Compound  Symmetry  Theory  Result
CoCr12Nb4Ni3Ta4  C2/m, No. 12  SevenNet-l3i5 (machine-learned potential)  Voigt–Reuss–Hill shear modulus 63.89 GPa; E_Hill 174.0 GPa; max. Γ phonon freq. (computed cell) 348.6 cm^-1; TaNbCr3Co–TaNbCr3Ni mixing energy (P2/m endmembers as reference) 0.982 meV/atom; VRH Poisson's ratio 0.362; longitudinal sound velocity vl (polycrystalline) 5.467 km s⁻¹
Pd8AuSn6  R-3  PET-OMat-S (machine-learned potential)  Voigt–Reuss–Hill shear modulus 11.56 GPa; E_Hill 33.39 GPa; elastic tensor component C11 120.2 GPa; elastic tensor component C12 104.1 GPa; elastic tensor component C13 69.63 GPa; elastic tensor component C33 163.1 GPa
Hf3LaY3  Amm2, No. 38  PET-OMAD-S (machine-learned potential)  Voigt–Reuss–Hill shear modulus 20.12 GPa; E_Hill 52.84 GPa; max. Γ phonon freq. (computed cell) 158.9 cm^-1; Y4Hf3–La4Hf3 mixing energy (I4/mmm endmembers as reference) 37.19 meV/atom; VRH Poisson's ratio 0.313; longitudinal sound velocity vl (polycrystalline) 2.978 km s⁻¹
FKO4Se  P-1, No. 2  SevenNet-l3i5 (machine-learned potential)  Voigt–Reuss–Hill shear modulus 6.76 GPa; E_Hill 17.55 GPa; max. Γ phonon freq. (computed cell) 904.5 cm^-1; VRH Poisson's ratio 0.298; longitudinal sound velocity vl (polycrystalline) 2.879 km s⁻¹; vt (polycrystal) 1.545 km s⁻¹
Ir3Ti2V  P4/mmm, No. 123  PET-OMAD-S (machine-learned potential)  Voigt–Reuss–Hill shear modulus 85.94 GPa; E_Hill 230.8 GPa; elastic tensor component C11 406.5 GPa; elastic tensor component C12 129.0 GPa; elastic tensor component C13 189.3 GPa; elastic tensor component C33 371.1 GPa
MgSe2Zn  Pmn21, No. 31  DFT (PBEsol)  Voigt–Reuss–Hill shear modulus 20.23 GPa; E_Hill 54.09 GPa; VRH Poisson's ratio 0.337; longitudinal sound velocity vl (polycrystalline) 4.400 km s⁻¹; vt (polycrystal) 2.182 km s⁻¹
IrFe6Ru2  Immm  PET-OMat-S (machine-learned potential)  Voigt–Reuss–Hill shear modulus 113.9 GPa; E_Hill 270.3 GPa; max. Γ phonon freq. (computed cell) 253.0 cm^-1; IrRu8–IrFe8 mixing energy (I4/mmm endmembers as reference) 29.40 meV/atom; VRH Poisson's ratio 0.187; longitudinal sound velocity vl (polycrystalline) 5.058 km s⁻¹
CdCu2GeSSe3  Cm, No. 8  MACE-MPA-0 (machine-learned potential)  Voigt–Reuss–Hill shear modulus 20.65 GPa; E_Hill 55.25 GPa; max. Γ phonon freq. (computed cell) 297.4 cm^-1; Cu2CdGeSe4–Cu2CdGeS4 mixing energy (I-42m endmembers as reference) 2.099 meV/atom; VRH Poisson's ratio 0.338; longitudinal sound velocity vl (polycrystalline) 4.010 km s⁻¹
Cd3MgSe3Te  P3m1, No. 156  MACE-MPA-0 (machine-learned potential)  Voigt–Reuss–Hill shear modulus 13.18 GPa; E_Hill 35.46 GPa; elastic tensor component C11 58.09 GPa; elastic tensor component C12 32.29 GPa; elastic tensor component C13 25.69 GPa; elastic tensor component C33 60.92 GPa
Ag2GaGeSr  I4mm, No. 107  MACE-MPA-0 (machine-learned potential)  Voigt–Reuss–Hill shear modulus 23.31 GPa; E_Hill 61.21 GPa; elastic tensor component C11 92.91 GPa; elastic tensor component C12 25.23 GPa; elastic tensor component C13 45.91 GPa; elastic tensor component C33 70.90 GPa
Cu2Mg4Ni  R-3m, No. 166  SevenNet-l3i5 (machine-learned potential)  Voigt–Reuss–Hill shear modulus 19.38 GPa; E_Hill 52.55 GPa; elastic tensor component C11 96.61 GPa; elastic tensor component C12 57.58 GPa; elastic tensor component C13 39.01 GPa; elastic tensor component C33 87.30 GPa
Co2PtPdSi2  P4mm  PET-OMat-S (machine-learned potential)  Voigt–Reuss–Hill shear modulus 64.43 GPa; E_Hill 173.9 GPa; elastic tensor component C11 258.5 GPa; elastic tensor component C12 130.5 GPa; elastic tensor component C13 163.7 GPa; elastic tensor component C33 322.2 GPa
HKNaP  P3m1, No. 156  PET-MAD-S 1.6 (machine-learned potential)  Voigt–Reuss–Hill shear modulus 11.80 GPa; E_Hill 29.60 GPa; elastic tensor component C11 52.44 GPa; elastic tensor component C12 18.78 GPa; elastic tensor component C13 2.33 GPa; elastic tensor component C33 36.66 GPa
GeHf2NiSi  C2/m, No. 12  SevenNet-l3i5 (machine-learned potential)  Voigt–Reuss–Hill shear modulus 65.21 GPa; E_Hill 172.7 GPa; VRH Poisson's ratio 0.324; longitudinal sound velocity vl (polycrystalline) 4.851 km s⁻¹; vt (polycrystal) 2.476 km s⁻¹; Debye characteristic temperature from elastic data 326.9 K
In2S3Se2  C2/m, No. 12  SevenNet-l3i5+D3(BJ) (machine-learned potential)  Voigt–Reuss–Hill shear modulus 8.72 GPa; E_Hill 23.15 GPa; max. Γ phonon freq. (computed cell) 297.3 cm^-1; VRH Poisson's ratio 0.327
Ca3GaIn  Cmcm, No. 63  MACE-MPA-0 (machine-learned potential)  Voigt–Reuss–Hill shear modulus 19.27 GPa; E_Hill 46.41 GPa; VRH Poisson's ratio 0.204; longitudinal sound velocity vl (polycrystalline) 3.917 km s⁻¹; vt (polycrystal) 2.389 km s⁻¹; Debye characteristic temperature from elastic data 252.9 K
KH  Fm-3m  r2SCAN+D3(BJ)  Voigt–Reuss–Hill shear modulus 11.74 GPa; E_Hill 28.15 GPa; elastic tensor component C11 36.05 GPa; elastic tensor component C12 5.33 GPa; elastic tensor component C44 9.80 GPa; VRH Poisson's ratio 0.199
Au4CuGa3La2  P-4m2, No. 115  PET-OMAD-S (machine-learned potential)  Voigt–Reuss–Hill shear modulus 11.90 GPa; E_Hill 34.32 GPa; elastic tensor component C11 106.6 GPa; elastic tensor component C12 87.97 GPa; elastic tensor component C13 96.49 GPa; elastic tensor component C33 120.9 GPa
InGa7P6As2  Cm  DFT (PBEsol)  Voigt–Reuss–Hill shear modulus 46.92 GPa; E_Hill 117.2 GPa; VRH Poisson's ratio 0.249; empirical-model Hv 7.084 GPa
RuIrO4  I41md  SevenNet-0 (machine-learned potential)  Voigt–Reuss–Hill shear modulus 58.88 GPa; E_Hill 163.2 GPa; elastic tensor component C11 380.1 GPa; elastic tensor component C12 66.76 GPa; elastic tensor component C13 241.7 GPa; elastic tensor component C33 436.3 GPa
AgCuF6  R-3  DFT (PBEsol)  Voigt–Reuss–Hill shear modulus 22.84 GPa; E_Hill 52.51 GPa; elastic tensor component C11 49.90 GPa; elastic tensor component C12 -6.58 GPa; elastic tensor component C13 24.22 GPa; elastic tensor component C33 72.16 GPa
Co4Ir6MoRu  P-1, No. 2  SevenNet-0 (machine-learned potential)  Voigt–Reuss–Hill shear modulus 54.45 GPa; E_Hill 152.7 GPa; max. Γ phonon freq. (computed cell) 216.0 cm^-1; VRH Poisson's ratio 0.402; longitudinal sound velocity vl (polycrystalline) 4.506 km s⁻¹; vt (polycrystal) 1.822 km s⁻¹
C5Mo3NTa3  P2, No. 3  PET-OMAD-S (machine-learned potential)  Voigt–Reuss–Hill shear modulus 185.9 GPa; E_Hill 463.6 GPa; max. Γ phonon freq. (computed cell) 640.2 cm^-1; TaMoN2–TaMoC2 mixing energy (Pmm2 endmembers as reference) -34.58 meV/atom; VRH Poisson's ratio 0.247; longitudinal sound velocity vl (polycrystalline) 6.851 km s⁻¹
Nb4Pd7Pt5  Cm, No. 8  PET-OMat-S (machine-learned potential)  Voigt–Reuss–Hill shear modulus 88.59 GPa; E_Hill 234.2 GPa; max. Γ phonon freq. (computed cell) 209.3 cm^-1; NbPt3–NbPd3 mixing energy (Pmmn endmembers as reference) -28.69 meV/atom; VRH Poisson's ratio 0.322; longitudinal sound velocity vl (polycrystalline) 4.952 km s⁻¹